Simulation summary

* LaPdPb intermetallic (P-6m2, #187): DFT (r2SCAN) ρ_calc 9.625 g/cm³, mean nearest-neighbour (NN) spacing 2.985 Å, a-axis length 4.817 Å, unit-cell edge length c 3.886 Å, average Pb-site bond length (3 nearest neighbors) 2.781 Å
* Au3PO4 (P-43m, #215): DFT (PBEsol) (remark: doubtful: two programs disagree under PBEsol) formation energy from the elements -0.54 eV/atom
* Ta2Mn3Al intermetallic (P4/mmm, #123): DFT (PBEsol) density of states within about 0.2 eV of the Fermi energy 0.923 states/eV per atom, DOS spin polarization near EF -76.68 %, highest spin magnetic moment among all atomic sites 0.859 μ_B
* zinc selenide (ZnSe) (P6_3mc, #186), initial symmetry P63mc, configuration 1: RS-DDH calculated band-gap energy 2.46 eV [experiment: ZnSe (zincblende, F-43m): band gap 2.67 eV]
* AgSnBi2Te4 (silver tin bismuth telluride) (P2/m, #10): DFT (PBEsol) density of states within about 0.2 eV of the Fermi energy 0.582 states/eV per atom
* Ti2MnIr2NiAl2 (P-4m2, #115): BLYP (remark: doubtful: it includes the strain energy of another functional's geometry) formation energy from the elements -0.82 eV/atom
* BaZnHgGa2 intermetallic (Imm2, #44): PET-OMAD-S (machine-learned potential) G_VRH 23.40 GPa, polycrystalline Young's modulus (Hill) 60.53 GPa, Poisson's ratio from the Hill-averaged bulk and shear moduli 0.294, polycrystalline longitudinal sound velocity 3.183 km s⁻¹, transverse sound velocity vt of the polycrystalline aggregate 1.720 km s⁻¹, elastic Debye temperature θD 201.6 K
* Zr2PbP (zirconium lead phosphide) (P6_3/mmc, #194), biaxially strained by -1% in the (10-10) plane: vdW-DF3-opt2 (remark: doubtful: the average over energy may be far from the value at the Fermi level itself, and can even change the other way) density of states within about 0.2 eV of the Fermi energy 0.744 states/eV per atom
* 2H-silver aluminate, sheared by +2.4% between the [11-20] and [1-100] axes: rMGGAC (remark: doubtful) directionally averaged hole effective mass (harmonic mean) 2.578 m_0
* C20H10N4S2 (P-1): rVV10 (remark: without LO-TO splitting) highest-frequency Γ mode without LO–TO splitting 3184 cm^-1
* Ti3Sn intermetallic (Pm-3m, #221): DFT (LDA) atomic volume 16.8 Å3/atom
* BaSrCaFeO6 (P4/nmm, #129): hybrid DFT (HSE06) magnetic moment 0.40 μB per atom
* YPt7 (Fm-3m): MN12-SX calculated band-gap energy 0.00 eV
* K2MnCl4Br2 (I4/mmm): DFT (PBEsol) atomic volume 26.1 Å3/atom
* Y2Pt2In intermetallic (P4/mbm, #127): DFT (r2SCAN) (remark: doubtful) density of states within about 0.2 eV of the Fermi energy 0.497 states/eV per atom
* Pt5Ni7 intermetallic (Cm, #8): EAM (force field) G_VRH 57.99 GPa, polycrystalline Young's modulus (Hill) 158.8 GPa, Poisson's ratio from the Hill-averaged bulk and shear moduli 0.369, polycrystalline longitudinal sound velocity 4.226 km s⁻¹, transverse sound velocity vt of the polycrystalline aggregate 1.925 km s⁻¹, elastic Debye temperature θD 280.2 K